First-principles data

With r2SCAN, we obtain for the point defect Hg_Cd in YbCdGe (P31m) (1 out of 9) a lattice parameter a of 7.266 angstrom, a cell length c of 4.370 angstrom, an average nearest-neighbor distance at the 12-coordinate dopant site of 3.158 angstrom and an atomic volume change ΔΩ/Ω_0 of 0.091 %.
With PBEsol, we obtain for the (110) Ti2Pd2GaBi surface (I-42d) (slab thickness = 6.5 Å) an E_surf of 1.59 J m⁻².